With HSE06-D3(BJ)//r2SCAN+rVV10, we obtain for MoO2Cl2 adsorbed on a full inhibitor layer of ethanol (bound by EtOH + OH* → C2H5O* + H2O; 5.9 per nm²) on a-HfO₂ with a surface OH coverage of 6.7 per nm² (lateral cell area: 1.19 nm²) (remark: not checked against measurements; one patch of a glass that a learned potential made) a molecular adsorption energy (negative if bound) of -0.74 eV.